InGaZnO₄ quenched into the amorphous state at 3 K ps⁻¹, Ga atom (bonded to 4 O; 3.63 Å from the defect) at interstitial H (charge +1; as a hydroxyl; nearest metals Ga at 2.5 Å, Ga at 2.5 Å, In at 2.7 Å, In at 2.7 Å and In at 3.0 Å) | r2SCAN (remark: not checked against measurements; a learned potential made the glass; without the cell's charged background, about 0.2 eV higher per unit of positive charge; with the core hole its sign may differ) | initial-state gallium 1s core-electron binding energy minus its mean value in the film without defects: 0.19 eV | initial-state ΔBE(Ga 1s) vs. the same atom without the defect: 0.03 eV